DFT results

the second transition state in the aqueous cleavage of the Si-O bond of Si(OH)-O at a corner of the cage Si4O6, whose other corners bear H (a cluster model of SiO2) by HF2⁻, 3 further explicit waters, etchant at 1 mol/L, associative path; at this point: Si-O breaks by B3LYP-D4/C-PCM -> Si–O(leaving group) distance 2.254 Å, absolute value of the imaginary frequency 186 cm⁻¹
fifth intermediate in the aqueous cleavage of the Si-O bond of Si(NH2)2(OH)-OSiH3 (a cluster model of silicon oxynitride) by HF with H3O⁺, 3 further explicit waters, etchant at 1 mol/L, its parts already together, associative path; at this point: adduct by B3LYP-D4/C-PCM -> Si–O(leaving group) distance 1.878 Å, length of the new Si-F bond 1.705 Å, angle subtended at the central atom by the added group and the leaving group 85 deg
second transition state in the aqueous cleavage of the Si-O bond of Si(OH)3-OGa(OH)2(H2O) (a cluster model of a silicate of Ga) by water, 3 further explicit waters, in pure water, associative path; at this point: H transfer by B3LYP-D4/C-PCM -> Si–O(leaving group) distance 1.847 Å, absolute value of the imaginary frequency 328 cm⁻¹
second transition state in the aqueous cleavage of the Si-O bond of Si(OH)F2-OH by acid hydrolysis with H3O⁺, 3 further explicit waters, etchant at 1 mol/L, associative path; at this point: H transfer by B3LYP-D4/C-PCM -> Si–O(leaving group) distance 1.688 Å, absolute value of the imaginary frequency 259 cm⁻¹
fourth transition state in the aqueous cleavage of the Si-O bond of SiF3-OSiH3 (a cluster model of SiO2) by water (helped by H2PO4⁻), 3 further explicit waters, etchant at 1 mol/L, associative path; at this point: Si-O breaks by B3LYP-D4/C-PCM -> Si–O(leaving group) distance 2.482 Å, absolute value of the imaginary frequency 47 cm⁻¹
third transition state in the aqueous cleavage of the Si-O bond of SiF3-OB(OH)3⁻ (a cluster model of borosilicate glass) by HF with H3O⁺, 3 further explicit waters, etchant at 1 mol/L, its parts already together, associative path; at this point: Si-O forms by B3LYP-D4/C-PCM -> Si–O(leaving group) distance 1.747 Å, absolute value of the imaginary frequency 72 cm⁻¹, silicon–oxygen separation along the forming bond 3.151 Å, angle between the forming bond and the leaving-group bond 74 deg
first intermediate in the aqueous cleavage of the Si-O bond of Si(OH)2-O in the ring Si(OH)2O(Si(OH)2O)3 (a cluster model of SiO2) by HF with H3O⁺, 3 further explicit waters, etchant at 1 mol/L, its parts already together, associative path; at this point: adduct by B3LYP-D4/C-PCM -> Si–O(leaving group) distance 1.648 Å, length of the new Si-F bond 1.725 Å, angle subtended at the central atom by the added group and the leaving group 93 deg
second transition state in the aqueous cleavage of the Si-O bond of Si(CH3)3-OSiH3 (a cluster model of a low-k organosilicate) by H2O2 (keeping its O-O bond), 3 further explicit waters, etchant at 1 mol/L, associative path; at this point: Si-O breaks and 2 H transfers by B3LYP-D4/C-PCM -> Si–O(leaving group) distance 1.914 Å, absolute value of the imaginary frequency 490 cm⁻¹
second transition state in the aqueous cleavage of the Si-O bond of Si(OSiH3)2(OH)-OSiH3 (a cluster model of SiO2) by HF with HCl, 3 further explicit waters, etchant at 1 mol/L, its parts already together, associative path; at this point: H transfer by B3LYP-D4/C-PCM -> Si–O(leaving group) distance 1.807 Å, absolute value of the imaginary frequency 423 cm⁻¹
first transition state of Si-O bond breaking in the aqueous etching of SiO2 by HF (modeled with the Si(OH)F2-OSi(OH)3 cluster), 3 further explicit waters, etchant at 1 mol/L, associative path; at this point: Si-F forms by B3LYP-D4/C-PCM -> Si–O(leaving group) distance 1.610 Å, absolute value of the imaginary frequency 213 cm⁻¹, silicon–fluorine separation along the forming bond 2.306 Å, angle between the forming bond and the leaving-group bond 83 deg
intermediate in the aqueous cleavage of the Si-O bond of Si(OH)3-OSi(OH)3 (a cluster model of SiO2) by acid hydrolysis with H3O⁺, 1 further explicit water, etchant at 1 mol/L, associative path; at this point: adduct by B3LYP-D4/C-PCM -> Si–O(leaving group) distance 1.819 Å
intermediate of the Si(OH)3-OSi(OH)F2 + HF reaction (SiO2 cluster model, Si–O cleavage, in water), 3 further explicit waters, etchant at 1 mol/L, associative path; at this point: adduct by B3LYP-D4/C-PCM -> Si–O(leaving group) distance 1.727 Å, length of the new Si-F bond 1.740 Å, angle subtended at the central atom by the added group and the leaving group 177 deg